Simulation summary

optB86b-vdW run on monoclinic SbSe₂ (space group C2/m) finished: formation energy from the elements = -0.21 eV per atom
r²SCAN run on Ti8W56Zn (space group R3m), no spin finished: formation energy from the elements = 0.07 eV per atom
r²SCAN run on ScIrAs (space group P-62m) finished: formation energy from the elements = -1.07 eV per atom
r2SCAN+rVV10 run on monoclinic Tl₂TeO₂F₄ (space group C2/m) finished: formation energy from the elements = -1.75 eV per atom
r2SCAN+rVV10 run on LaCuSb2 (space group P4/nmm) finished: formation energy from the elements = -0.84 eV per atom
r²SCAN run on Cu2InBS4 (space group I-42m) finished: formation energy from the elements = -0.53 eV per atom
r²SCAN run on orthorhombic La₃Mg₂Pd₃In (space group Amm2) finished: formation energy from the elements = -0.74 eV per atom
r²SCAN run on Li₂WO₄-IV finished: formation energy from the elements = -2.42 eV per atom [experimental value: Li2WO4 (R-3): formation enthalpy -1603 kJ/mol, or -2.373 eV/atom]